We ran DFT-HSE06 on Ba₂SiTe₄ (space group P2₁/m) and found that its calculated smallest direct gap is 1.92 eV.
We ran DFT-HSE06 on MgAl₂Te₄ (space group I-4) and found that its calculated smallest direct gap is 2.98 eV.